Crystal, Functional, Energy relative to the starting structure [eV]
"Si: silicon with 2 B added and 3 Si removed, in charge state −1, structure f1046e", PBEsol, -0.17